Simulation summary

Within DFT-r2SCAN, wurtzite AlN with 37.5% Sc on the cation sublattice (stress-free, one quasi-random Al30Sc18N48 cell) is found to have a lattice constant a of 3.282 Å and a cell parameter c of 5.024 Å.